Simulation summary

Crystal & Symmetry & Theory & Remark & Electron-phonon coupling constant λ & Transport electron-phonon coupling constant λ_tr (along a) & Transport electron-phonon coupling constant λ_tr (along b) & Transport electron-phonon coupling constant λ_tr (along c) & Logarithmic average phonon energy ω_log [meV] \\
\hline
orthorhombic Lu2Ni2Al & #71 & DFT-PBEsol & not checked against measurements & 0.301 & 0.304 & 0.312 & 0.337 & 14.6 \\